First-principles data

TiSi2 (Cmcm), Y migration by the vacancy mechanism, on Ti's site, paired with a vacancy of Ti, axes a < c < b
functional: optB86b-vdW on r2SCAN geometries
remark: not checked against measurements
impurity–vacancy binding energy (positive if attractive): 0.09 eV

alpha-gallium mononitride, nearest-neighbor Fe_Ga–Sn_Ga pair, charge 0, spin 2, about Cs symmetry, nucleus: Ga with 4 N at 1.92 to 1.96 Å, 3.08 Å from the atom with the most spin, mean of 2 alike
functional: DD-PBE0 on HSE06 geometries
remark: the isotropic part lacks core polarization
isotropic hf interaction constant a of ⁶⁹Ga: 7.82 MHz
b(⁶⁹Ga) (axial hf term, A∥ = a + 2b): 0.71 MHz

dissociation of adsorbed (CH3)3CNH2 to adsorbed (CH3)3CNH and H on Mo(110) with 2.3 preadsorbed acetylacetonate ligands per nm², 1.75 nm² cell, acac: acetylacetonate
functional: rev-vdW-DF2
remark: this method missed its lab check on clean surfaces' barriers; the layer has a lower arrangement that the search missed; the barrier may be too high, as the path starts above the reactants' lowest state
ETS − EIS, with the adsorbed reactant as initial state: 1.06 eV

cubic gallium monophosphide, nearest-neighbor Si_Ga–V_Ga pair, charge +1, spin 3/2, about Cs symmetry, nucleus: P with 4 Ga at 2.36 to 2.37 Å, 3.79 Å from the atom with the most spin, mean of 2 alike
functional: hybrid DFT (HSE06)
remark: the ground state is unsure
integrated spin magnetization in the atom's Voronoi volume: 0.047 electrons
s-orbital spin population in the atom's PAW sphere: 0.002 electrons
local p-channel spin population (PAW-sphere projection): 0.029 electrons